NbSn2Te6 (C2/m, No. 12) | r²SCAN+rVV10 | density of states within about 0.2 eV of the Fermi level: 0.636 states/eV per atom
Rb2SrSn2Se4 (C2/m, No. 12) | HSE06 | calculated smallest direct gap: 1.264 eV